DFT results

| compound | space group | method | cell volume per atom [Å³ per atom] |
|---|---|---|---|
| K12MoO6 | R-3 | r2SCAN meta-GGA | 36 |
| LiCr(TeO3)2 | P3, No. 143 | r²SCAN+U | 14 |
| Li4Ti3S8 | R-3m | r2SCAN meta-GGA | 17 |
| Cs2Mo4O13 (cesium tetramolybdate) | R3, No. 146 | r²SCAN+U | 17 |